AlBN₂ [#8], (010) surface, d_slab = 6.7 Å by HSE06@PBE => IP 5.9 eV
CoNiGeSi [P21], (100) surface, 4.6 Å film by GGA-PBEsol => workfunction 4.9 eV
ordered GaTe₀.₅Se₀.₅ [#8] by LDA => harmonic mean of the directional hole effective masses 0.367 m0
HfSnSi₂O₈ [#35] by SevenNet-l3i5 (machine-learned potential) => volume per atom 10 Å³ per atom
Ruddlesden-Popper barium orthoplumbate [#139] by r²SCAN (remark: doubtful: it includes the strain energy of another functional's geometry) => formation energy from the elements -2.2 eV/atom
MgAgN [#62] by RPBE => volume per atom 14 Å³ per atom
Mo2SBr2 [Cmcm], neutral S vacancy (4-fold site), 30-atom cell, from the pure elements by r2SCAN+D3(BJ) => E_f 3.4 eV
MnCo₂Pd [#99], (110) surface, d_slab = 5.8 Å by GGA-PBE => average distance from each atom to its closest neighbor 2.461 angstrom, separation of the film's two opposite outermost atomic planes 4.179 angstrom, separation of the closest pair of atoms 2.299 angstrom
Li2Sr [Fd-3m], La substituting for Sr, 1 in 16 by r²SCAN (remark: doubtful: it includes the strain energy of another functional's geometry) => substitutional energy 0.5 eV
CoFe [Cmmm], (100) surface, 7.0 Å film by LDA => calculated band gap 0.0 eV [measured: bulk CoFe (phase not stated): band gap = 0 eV (metallic, no gap)]
TiSi₂O₆ [#21], neutral vacancy on the Si sublattice, supercell of 36 atoms by HSE03 => calculated width of the largest electronic gap close to EF 4.075 eV, calculated gap between the highest occupied and lowest unoccupied levels 4.075 eV
GaAl₂PAs₂ [#8], neutral P on the Ga site, 36-atom host supercell, chemical potentials taken from the elemental phases by LDA (remark: doubtful: it includes the strain energy of another functional's geometry) => E_f 2.4 eV